Simulation summary

crystal & system & theory & remark & result \\
\hline
amorphous indium gallium zinc oxide with an atomic ratio of In:Ga:Zn = 1:2:1 & O atom (bonded to 1 In and 2 Ga; 3.68 Å from the defect) at an O vacancy with one H 2.4 Å away (charge -1; as H on metal; the missing O was bonded to 3 Ga; the metals nearest to the vacant site are Ga at 1.4 Å, Zn at 2.0 Å, Ga at 2.3 Å, Zn at 3.0 Å and Ga at 3.2 Å) & LAK on r2SCAN geometries & such values missed their lab check; a learned potential made the glass; metals trap two of the electrons, and in HSE06 such forms are almost never as stable as charge +1 & ¹⁷O C_Q 5.30 MHz \\
amorphous gallium zinc oxide with an atomic Ga:Zn ratio of 1:2 & O atom (bonded to 4 Zn at 1.90 to 2.03 Å), sample 4, generated by quenching, no defect introduced & r2SCAN with semicore states & such values missed their lab check; a learned potential made the glass; the sign means little, as η is near 1 & ¹⁷O C_Q -2.19 MHz \\
the reaction Cu(hfac)(cod)* → Cu(cod)* + hfac* on Al-terminated θ-CuAl2(001) precovered with 15.9 Al per nm² & 1.83 nm² cell, cod: 1,5-cyclooctadiene, hfac: hexafluoroacetylacetonate & harmonic transition-state theory on optB88-vdW//rev-vdW-DF2 & the same calculation in rev-vdW-DF2 missed its lab check on clean surfaces' barriers; the surface itself rearranges; the saddle has no imaginary mode on a rigid slab; may be too fast, as any rise to the separated fragments isn't counted & log10 of the forward rate constant in s⁻¹ at 200 °C 10.3; log10 of the forward rate constant in s⁻¹ at 300 °C 10.7; log10 of the forward rate constant in s⁻¹ at 400 °C 10.9 \\
equilibrium in water between reactants [Cu(NH$_2$OH)$_2$(H$_2$O)]⁺ + NH$_2$OH and products [Cu(NH$_2$OH)$_3$]⁺ + H$_2$O & ligand, in any protonation state: hydroxylamine & PBE0-D3(BJ)/SMD//B3LYP-D4 with no outer waters & the same calculation in ωB97M-V/SMD missed its lab check; the method's mean absolute error on like measurements is 10.0 log units & log10 K$_{assoc}$ at T = 25 °C 0.8 \\
sapphire (Al$_2$O$_3$) & gallium-oxygen pair (Ga$_\text{Al}$–O$_\text{i}$), charge -1, spin 1/2, about C1 symmetry, nucleus: O with 4 Al at 1.83 to 1.99 Å, 2.18 Å from the atom with the most spin & DD-PBE0 on HSE06 geometries & this charge is never the stable one & isotropic ¹⁷O HFCC -27.1 MHz; anisotropic ¹⁷O hyperfine coupling constant b (A∥ = a + 2b) -6.72 MHz; ¹⁷O nuclear quadrupole coupling e²Qq/h 2.14 MHz; spin density integrated over the atom's Voronoi cell 0.036 electrons \\
hydrogen-passivated Si(100)-2×1 surface with one H bonded to each dimer Si atom & reaction Si-H* + SiH3(NSi2H6) → Si-NSi2H6* + SiH4 (ligand's swap with surface hydrogen), A$_{cell}$ = 1.18 nm² & transition-state theory on rev-vdW-DF2//r2SCAN+rVV10 & not checked against measurements & decadic logarithm of the rate of passage over the barrier (s⁻¹ per empty site) starting from gas at 1 Torr and 100 °C -16.1; decadic logarithm of the rate of passage over the barrier (s⁻¹ per empty site) starting from gas at 1 Torr and 200 °C -12.9; decadic logarithm of the rate of passage over the barrier (s⁻¹ per empty site) starting from gas at 1 Torr and 300 °C -10.8; decadic logarithm of the rate of passage over the barrier (s⁻¹ per empty site) starting from gas at 1 Torr and 400 °C -9.3; log10 of the rate constant (s⁻¹) for reaction from the adsorbed state at 100 °C -9.8; log10 of the rate constant (s⁻¹) for reaction from the adsorbed state at 200 °C -5.4 \\
(-111)-oriented monoclinic ZrO$_2$ after surface hydroxylation (4.5 × 10¹⁴ OH/cm² in bridging sites) & N atom (bonded to 3 H, and to Zr of the surface; donating an H bond to O) of intact adsorbed NH3, adsorbed at an areal density of 0.75/nm² & r2SCAN ΔSCF on r2SCAN+rVV10 geometries & not checked against measurements; a bond of the surface opens & N 1s binding energy shift relative to N bonded to 3 H in gas-phase NH$_3$ -1.16 eV; initial-state N 1s chemical shift referenced to N bonded to 3 H atoms in the free NH$_3$ molecule 0.81 eV; N 1s BE shift due to final-state effects, referenced to N with 3 bonded H neighbors in NH$_3$ vapor -1.97 eV \\
Cl_ad on Rh(100) & - & r2SCAN+rVV10//rev-vdW-DF2 & the same calculation in rev-vdW-DF2 missed its lab check & E$_{ad}$ (negative = bound) -4.08 eV; ΔE$_{form}$ (ref. HCl(g) and H$_2$(g)) -1.81 eV \\
amorphous Ga-Zn oxide (Ga:Zn = 2:1) & Ga atom (neighbours O at 1.83, 1.88 and 1.90 Å; H at 1.56 Å; nearest metal Ga at 3.00 Å; 1.56 Å from the defect) at interstitial H (charge -1; as H on metal; nearest metals Ga at 1.6 Å, Ga at 2.7 Å, Zn at 3.0 Å, Zn at 3.0 Å and Ga at 3.1 Å) & LAK on r2SCAN geometries & such values missed their lab check; a learned potential made the glass; usually not the lowest form at this charge; the sign means little, as η is near 1 & NQCC C_Q for Ga-71 -16.7 MHz; asymmetry η$_Q$ of the quadrupole coupling tensor 0.96 \\
amorphous In-Ga-Zn oxide (In:Ga:Zn = 5:1:6) & In atom (bonded to 5 O; 3.00 Å from the defect) at interstitial H (charge +1; as a hydroxyl; nearest metals Zn at 2.4 Å, Zn at 2.4 Å, In at 2.6 Å, Ga at 2.7 Å and In at 2.9 Å) & r²SCAN & not checked against measurements; a learned potential made the glass; without the cell's charged background, about 0.2 eV higher per unit of positive charge; with the core hole its sign may differ & initial-state ΔBE(In 1s) vs. the In mean in the defect-free film 0.30 eV; initial-state chemical shift of the In 1s XPS binding energy from the same atom's defect-free value 0.10 eV \\
RuH$_2$(PF$_3$)$_4$(ads) → RuH$_2$(PF$_3$)$_3$(ads) + PF$_3$(ads) on RuAl(100) (Al termination, Al precoverage 14.9 nm⁻²) & slab cell with a surface area of 1.61 nm² & harmonic transition-state theory on RPBE//rev-vdW-DF2 & the layer is metastable; may be too fast, as any rise to the separated fragments isn't counted; the reactant is unbound in this method, so this means little & log10 of the forward rate constant in s⁻¹ at 200 °C 7.1; log10 of the forward rate constant in s⁻¹ at 300 °C 8.3; log10 of the forward rate constant in s⁻¹ at 400 °C 9.1 \\
2×1-reconstructed Ge(001), otherwise H-terminated & reaction SiHCl3(g) → SiHCl2* + Cl* (dissociative adsorption; SiHCl2 goes to the Ge atom and Cl to the Sn atom) at the two atoms of one dimer (bare Ge and bare Sn), in-plane supercell area 2.56 nm² & transition-state theory on RPBE//r2SCAN+rVV10 & r2SCAN+rVV10 missed its lab check on barriers & decadic logarithm of the rate per available site in 1/s, from the gas phase over the barrier, at 1 Torr and 300 °C -7.3; decadic logarithm of the rate per available site in 1/s, from the gas phase over the barrier, at 1 Torr and 400 °C -6.0; decadic logarithm of the rate per available site in 1/s, from the gas phase over the barrier, at 1 Torr and 500 °C -5.1 \\